Task: estimate the PBEsol+SOC result for CsTiS₂ in R3m (remark: doubtful).
Answer: electronic density of states near the Fermi level (within about 0.2 eV) 0.497 states/eV per atom

Task: estimate the r2SCAN+SOC result for Zr₂InN MAX phase (+1% axial strain in the [0001] direction).
Answer: electronic density of states near the Fermi level (within about 0.2 eV) 0.403 states/eV per atom, E_strain 0.946 meV/atom and longitudinal stress in uniaxial tension (+) or compression (−) 1.728 GPa

Q: What does DFT-PBEsol give for MnPtCu2 in P4/mmm (at 5 GPa)?
A: The electronic density of states near the Fermi level (within about 0.2 eV) is 0.358 states/eV per atom, the average electron speed at the Fermi level is 4.910 10⁵ m/s, the spin polarisation near the Fermi level is -24.24 %, the largest on-site spin moment is 3.761 μ_B, the MCA energy (positive for easy-axis anisotropy) is -0.304 meV/atom and the magnetocrystalline anisotropy energy density (positive for an easy axis) is -3.867 MJ/m³.

Task: estimate the optB88-vdW result for AuSn₄Sb in R-3m.
Answer: electronic density of states near the Fermi level (within about 0.2 eV) 0.431 states/eV per atom

Task: estimate the HSEsol+SOC result for Ta₂Cr in I4/mmm (-0.5% axial strain in the [110] direction).
Answer: electronic density of states near the Fermi level (within about 0.2 eV) 0.730 states/eV per atom, average electron speed at the Fermi level 4.789 10⁵ m/s, E_strain 0.024 meV/atom and longitudinal stress in uniaxial tension (+) or compression (−) -0.156 GPa

Q: What does DFT (LDA) give for Mn₄CoPtNi₄ in P4/m ((001) biaxial strain, ε = +3%) (remark: not the ground state)?
A: The electronic density of states near the Fermi level (within about 0.2 eV) is 1.150 states/eV per atom, the spin polarisation near the Fermi level is 25.75 % and the largest on-site spin moment is 2.979 μ_B.

Q: What does DFT-PBEsol give for La₃LuRu₄Sn₂ in Amm2?
A: The electronic density of states near the Fermi level (within about 0.2 eV) is 0.679 states/eV per atom.

Task: estimate the DFT (r2SCAN) result for vanadium(IV) oxide(R) (sheared by +1.5% between the [110] and [001] axes).
Answer: electronic density of states near the Fermi level (within about 0.2 eV) 0.459 states/eV per atom, spin polarisation near the Fermi level 100 %, largest on-site spin moment 1.119 μ_B, E_strain 0.897 meV/atom and shear component of the stress tensor 1.950 GPa

Q: What does DFT-PBEsol give for Y2AlCo3 in R-3m (on the lattice of Y2FeCo3)?
A: The electronic density of states near the Fermi level (within about 0.2 eV) is 1.128 states/eV per atom.

Task: estimate the DFT (r2SCAN) result for La₄CoAg₂ in C2/m (6 GPa).
Answer: electronic density of states near the Fermi level (within about 0.2 eV) 0.871 states/eV per atom

Q: What does TM give for Co₃PtAl₂ in Cm?
A: The electronic density of states near the Fermi level (within about 0.2 eV) is 0.894 states/eV per atom, the spin polarisation near the Fermi level is -44.03 % and the largest on-site spin moment is 1.280 μ_B.

Task: estimate the hybrid DFT (HSE06) result for AgZnIn₂ in R-3m ((0001) biaxial strain, ε = +1.2%) (remark: doubtful: the k-mesh, or the interpolation on it, may be too coarse).
Answer: electronic density of states near the Fermi level (within about 0.2 eV) 0.274 states/eV per atom and average electron speed at the Fermi level 10.47 10⁵ m/s

Q: What does DFT (LDA) give for β-brass (CuZn) in Pm-3m (+0.75% biaxial strain in the (111) plane)?
A: The electronic density of states near the Fermi level (within about 0.2 eV) is 0.232 states/eV per atom, the average electron speed at the Fermi level is 13.25 10⁵ m/s, the E_strain is 1.342 meV/atom and the average in-plane normal stress (+ tensile, − compressive) is 2.645 GPa.

Task: estimate the optB88-vdW result for HfIrSi₅ in P4/mmm.
Answer: electronic density of states near the Fermi level (within about 0.2 eV) 0.562 states/eV per atom

Q: What does DFT (LDA) give for CaMgCd₂Al₂ in P-3m1?
A: The electronic density of states near the Fermi level (within about 0.2 eV) is 0.403 states/eV per atom.

Q: What does DFT (r2SCAN) give for In₃Al₂As₅ in C2/m (in the unit cell of In₃Al₂P₅)?
A: The electronic density of states near the Fermi level (within about 0.2 eV) is 0.383 states/eV per atom.

Q: What does SCAN give for Zr₂Ta₂Ge₃ in C2/m?
A: The electronic density of states near the Fermi level (within about 0.2 eV) is 0.402 states/eV per atom.

Task: estimate the BEEF-vdW result for V₃Mo₂Cr₄ in P-3m1 (5 GPa).
Answer: electronic density of states near the Fermi level (within about 0.2 eV) 0.585 states/eV per atom

Task: estimate the r2SCAN+rVV10 result for HfPt₂Se₅Te in P3m1 ((0001) biaxial strain, ε = +1.5%) (remark: doubtful: the average over energy may be far from the value at the Fermi level itself, and can even change the other way).
Answer: electronic density of states near the Fermi level (within about 0.2 eV) 0.105 states/eV per atom

Task: estimate the SCAN result for Ir₃Au in I4/mmm.
Answer: electronic density of states near the Fermi level (within about 0.2 eV) 1.038 states/eV per atom and average electron speed at the Fermi level 4.032 10⁵ m/s

Task: estimate the r2SCAN+SOC result for Nb4Pt5Pd in P4/mmm.
Answer: electronic density of states near the Fermi level (within about 0.2 eV) 0.612 states/eV per atom

Q: What does DFT-PBEsol give for Li₃BiTe₄ in I4/mmm?
A: The electronic density of states near the Fermi level (within about 0.2 eV) is 0.839 states/eV per atom.

Q: What does DFT (r2SCAN) give for V₄C₂SnPb in P-6m2 (remark: doubtful: the average over energy may be far from the value at the Fermi level itself, and can even change the other way)?
A: The electronic density of states near the Fermi level (within about 0.2 eV) is 0.597 states/eV per atom.

Q: What does rVV10 give for 2H-TaSe2 in P63/mmc (-1% uniaxial strain along [11-20])?
A: The electronic density of states near the Fermi level (within about 0.2 eV) is 0.860 states/eV per atom, the E_strain is 0.902 meV/atom and the longitudinal stress in uniaxial tension (+) or compression (−) is -1.306 GPa.